clean α-Al$_{2}$O$_{3}$(0001), Si atom (in Cl3Si; bonded to 3 Cl, and to O of the surface) of reacted SiCl4 (split into Cl3Si (on Al and O) and Cl (on Al)), coverage 0.73 per nm² by HSE06 ΔSCF on r2SCAN+rVV10 geometries (remark: its lab check passed, but had no case like this; other products may be lower) → Si 2p3/2 XPS binding energy referred to the vacuum level of the surface before adsorption and calibrated to a single measured peak 108.97 eV
HfZrO$_{4}$ (Pc, #7), (H$_{i}$–Y$_{Zr}$) defect complex, polar orthorhombic phase, Hf and Zr in alternate (001) planes, charge 0, C1 symmetry by r2SCAN meta-GGA → hydrogen–oxygen bond distance in the defect center 0.973 Å, H···A distance (A = nearest acceptor faced by the defect H, here O) 2.062 Å, net spin magnetic moment 0 μB
gaseous propene, C atom (bonded to 2 H and C), isolated molecule by RPBE ΔSCF on r2SCAN+rVV10 geometries → C 1s core-electron binding energy (CEBE) relative to vacuum after calibration to a single measured line 290.17 eV, C 1s binding energy shift relative to C bonded to 4 H in gas-phase CH$_{4}$ -0.67 eV
amorphous SiO$_{2}$ film surface with an areal OH density of 4.1/nm², reaction O-H* + AlMe2(OiPr) → O-AlMe2* + iPrOH (AlMe2(OiPr) = isopropoxodimethylaluminium) at a full inhibitor layer of acetic acid (bound by AcOH + OH* → C2H3O2* + H2O; 3.4 per nm²), less one molecule per cell,, 1.45 nm² cell, gas at 10 Pa by transition-state theory on rev-vdW-DF2//r2SCAN+rVV10 (remark: not checked against measurements; one patch of a glass that a learned potential made; the slab has a lower form; with estimated vibrations) → Arrhenius activation energy referenced to the adsorbed state at 250 °C 0.38 eV, log10 of the forward rate constant from the adsorbed state (s⁻¹) at 250 °C 9.4, log k$_{b}$ (base 10, backward reaction, s⁻¹) at 250 °C 4.9, Arrhenius desorption energy E$_{des}$ of the gaseous product, T = 250 °C 0.90 eV, log10 k in s⁻¹ for the product desorption step at 250 °C 8.4, log10 of the fraction of impinging molecules that react at 250 °C -0.1
wurtzite AlN alloyed with Mg and Zr at 8.33% and 8.33% of the cation sites, respectively, (0001) film at -3% biaxial strain, one quasi-random Al40Mg4Zr4N48 cell by DFT (PBEsol) (remark: the same calculation in r2SCAN+rVV10 missed its lab check) → high-frequency dielectric constant perpendicular to the c axis 4.96, ε$_{∞}$,∥ 5.28
the gas-phase dissociative electron attachment e⁻ + WCl5(NCMe) → WCl5⁻ + MeCN, NCMe: acetonitrile by B2GP-PLYP-D3(BJ)//ωB97X-D3(BJ) (remark: not checked against measurements) → thermodynamic threshold energy at 0 K -2.36 eV
CH$_{3}$C(CH$_{2}$)NH$_{2}$ on the Ni/Si-terminated (111) surface of NiSi by RPBE//rev-vdW-DF2 (remark: the same calculation in rev-vdW-DF2 missed its lab check) → adsorption energy, with more negative values meaning stronger binding -1.18 eV, formation energy relative to CH$_{4}$(g), NH$_{3}$(g) and H$_{2}$(g) 2.46 eV
a-InZnO (In:Zn = 2:1), O atom (bonded to 4 In at 2.14 to 2.28 Å) (the 2nd highest in coupling of 3 such), defect-free, quenched sample 1 by r2SCAN meta-GGA (remark: such values missed their lab check; a learned potential made the glass) → ¹⁷O C_Q -1.48 MHz, asymmetry η$_{Q}$ of the quadrupole coupling tensor 0.37
A-La$_{2}$O$_{3}$, H$_{O}$ center, on the 1a site with 6 La + 6 O neighbours at a mean 2.94 Å by DD-RSH-CAM (remark: a further charge may be stable; this method missed its lab check) → lowest thermodynamically stable charge state 0.00 e
amorphous Si$_{3}$N$_{4}$ surface with 4.3 NH$_{2}$ nm⁻² and 4.3 NH nm⁻², reaction N-H* + Ru(tmm)(CO)3 → N-Ru(CO)3(tmm·H)* (Ru(tmm)(CO)3 = tricarbonyl(trimethylenemethane)ruthenium) at a full inhibitor layer of butanal (bound by butanal → C4H8O*; 0.9 per nm²), 1.16 nm² cell, gas at 10 Pa by transition-state theory on HSE06-D3(BJ)//r2SCAN+rVV10 (remark: not checked against measurements; from a constrained structure, not a true saddle; its edge-sharing tetrahedra may be unusually reactive; one patch of a glass that a learned potential made; the slab has a lower form; the true top may be higher; with estimated vibrations) → Arrhenius activation energy referenced to the adsorbed state at 250 °C 0.98 eV, log10 of the forward rate constant from the adsorbed state (s⁻¹) at 250 °C 3.7, log k$_{b}$ (base 10, backward reaction, s⁻¹) at 250 °C 7.2, log10 of the forward turnover frequency in s⁻¹ at 250 °C, neglecting the reverse reaction -2.9
InGaZnO$_{4}$ (amorphous, quench rate = 3 K/ps), Ga atom (bonded to 4 O; to 5 O without the defect; 1.98 Å from the defect) at an O vacancy (charge +2; the missing O was bonded to 1 Ga and 2 Zn; nearest metals Ga at 2.0 Å, Zn at 2.1 Å, Zn at 2.7 Å, Ga at 3.1 Å and Ga at 3.1 Å) by HSE06 on r2SCAN geometries (remark: such values missed their lab check; a learned potential made the glass; the structure isn't a minimum in HSE06; includes a lasting rearrangement of the glass) → quadrupole interaction constant C_Q of the ⁷¹Ga nucleus 30.1 MHz
Ruddlesden-Popper form of Ba$_{3}$Ti$_{2}$O$_{7}$, (001) film at 0% biaxial strain, space group Fmm2 by r2SCAN+rVV10 (remark: not checked against measurements) → effective coordination number of Ti 5.6, maximum Ti displacement from the ideal position 0.13 Å, maximum O displacement from the ideal position 0.10 Å
amorphous In-Zn oxide (In:Zn = 1:5), O atom (bonded to 1 In and 3 Zn; 3.67 Å from the defect) at an O vacancy holding two H (charge +2; as one H on metal and a hydroxyl; the missing O was bonded to 1 In and 3 Zn; nearest metals Zn at 1.9 Å, Zn at 2.2 Å, In at 2.3 Å, Zn at 2.8 Å and Zn at 3.1 Å) by HSE06 on r2SCAN geometries (remark: such values missed their lab check; a learned potential made the glass) → ¹⁷O C_Q -3.03 MHz
Si(110) surface with each topmost Si atom capped by one hydrogen atom, reaction Si-H* + BCl3 → Si-BCl2* + HCl, 1.25 nm² cell by HSE06-D3(BJ)//r2SCAN+rVV10 (remark: not checked against measurements) → E(adsorbed products) − E(separated reactants) 0.51 eV, ΔE$_{rxn}$ (separated reactants → separated products) 0.69 eV, energy required to desorb the gaseous product 0.19 eV
GaAl7N8 (Cm), Co on Ga's site, an ordered alloy by r2SCAN with HSE06 band edges (remark: this method missed its lab check on levels) → 0–0 transition energy for electron capture starting from charge state 0 2.80 eV, Franck–Condon shift for electron capture at charge 0 0.57 eV, mean phonon energy of the q → q − 1 electron-capture transition with q = 0 88 meV, lower bound on the Huang–Rhys factor S for electron capture in charge state 0 6.5, classical electron capture barrier ΔE$_{b}$ (initial charge 0) 2.15 eV, full width at half maximum of the emission band at room temperature for electron capture at charge 0 0.55 eV
InGaZnO4 (R3m) with Lu on 25% of the Zn sites (3.1×10²¹ cm⁻³), crystal with Ga and Zn in separate layers, periodic array of neutral dopants, at the undoped r2SCAN lattice, no spin-orbit coupling by r2SCAN meta-GGA (remark: not checked against measurements; the valence band edge is ill-defined) → energy shift upon doping of the lowest component of the split valence band maximum -0.999 eV, share of the valence-band-edge spectral weight in the lowest split level 8 %, shift caused by doping in the second lowest of the levels split from the top of the valence band -0.886 eV, spectral weight of the second-lowest VBM-derived level 21 %, shift on doping of the third-lowest level into which the valence band edge splits -0.459 eV, spectral weight of the third-lowest level into which the valence band edge splits 45 %
reconstructed, initially bare β-Ga$_{2}$O$_{3}$(010) surface with 2.9 HF/nm² adsorbed, removal of one surface atom as GaF3(g), 1.37 nm² cell by RPBE//r2SCAN+rVV10 (remark: not checked against measurements; a rebuilt layer, which a real surface needn't reach; an upper bound) → removal energy at the easiest site found, with any ligands taken from the surface 3.19 eV
a-InGaO (In:Ga = 3:1), O atom (bonded to 4 In; 3.20 Å from the defect) at an O vacancy (charge 0; the missing O was bonded to 3 In and 1 Ga; nearest metals In at 1.9 Å, In at 2.2 Å, In at 2.5 Å, Ga at 3.1 Å and Ga at 3.5 Å) by LAK on r2SCAN geometries (remark: such values missed their lab check; a learned potential made the glass; it may ionize in a larger cell; includes a lasting rearrangement of the glass) → ¹⁷O C_Q -2.68 MHz
gaseous BeBr, name: beryllium monobromide by CCSD(T)//ωB97X-D3(BJ) (remark: not checked against measurements) → VIE 8.62 eV, adiabatic ionization energy 8.52 eV, electron affinity (vertical) 1.21 eV, adiabatic electron affinity 1.33 eV, E(neutral) − E(anion) at the anion's equilibrium geometry 1.55 eV
bare Cu(111), reaction HfCp2Cl2 → C10H9Cl2Hf* + H* (by C-H scission; HfCp2Cl2 = dichlorobis(cyclopentadienyl)hafnium), 0.88 nm² cell, gas at 10 Pa by transition-state theory on optB88-vdW//r2SCAN+rVV10 (remark: r2SCAN+rVV10 missed its lab check on sticking probabilities) → Arrhenius activation energy referenced to the adsorbed state at 250 °C 1.44 eV, log10 of the forward rate constant from the adsorbed state (s⁻¹) at 250 °C -1.8, log k$_{b}$ (base 10, backward reaction, s⁻¹) at 250 °C 5.5, log10 of the fraction of impinging molecules that react at 250 °C -10.9
pristine RuAl(110), surface Ru atom (bonded to 6 Al and 4 Ru, and to N of the adsorbate; 0.2 Å above the adsorbate-free surface's top heavy atom; one of 2 alike) beside intact adsorbed SiMe2(NMe2)2, coverage 1.00 per nm² by r2SCAN+rVV10 → shortest Ru–Al bond length 2.58 Å, d$_{max}$(Ru–Al) 2.69 Å, shortest Ru–Ru bond 2.97 Å, Ru-Ru bond length (max) 3.11 Å, interatomic distance of the Ru-N bond (substrate to adsorbate) 2.35 Å
a Si dangling bond (backed by three Si) near the interface of SiO2 on Si0.75Ge0.25(001) strained to Si, 0.8 Å into the Si0.75Ge0.25 from interface 2, total charge +1, reaction: Si-H + H on an anion → bare Si + H2 by HISS (remark: one path at one site in one model; the H2 is bound to the site; the same calculation in HSE06 missed its lab check) → reverse energy barrier 0.32 eV
GaN (wurtzite), Gd content 33.3% of cation sites, (0001) film at +2% biaxial strain, one quasi-random Ga32Gd16N48 cell, single domain by r2SCAN meta-GGA (remark: the same calculation in r2SCAN+rVV10 missed its lab check) → out-of-plane d$_{33}$,f of a substrate-clamped film 8.92 pm/V
amorphous mixed oxide of indium, gallium and zinc in the atomic proportions 3:1:1, O atom (neighbours In at 2.13 Å (which has 5 O), Ga at 2.16 Å (5 O), In at 2.22 Å (5 O), In at 2.27 Å (5 O)), defect-free, quenched sample 2, 1 eV broadening, energy scale calibrated to ZnO's measured peak by LAK with a full core hole on r2SCAN geometries (remark: such values missed their lab check; a learned potential made the glass) → X-ray absorption onset E$_{onset}$ at the O K edge (0.25 Mb criterion) 531.32 eV, absorption-weighted mean photon energy ⟨E⟩ at the O K edge from 528 to 548 eV 538.12 eV, oxygen K-edge absorption peak energy (1st of 4 peaks) 533.2 eV, energy of the 2nd of 4 peaks in the O K-edge XANES 536.7 eV, oxygen K-edge NEXAFS peak position (3rd peak out of 4) 539.1 eV, E$_{peak}$ (O K-edge XAS, peak 4 of 4) 545.5 eV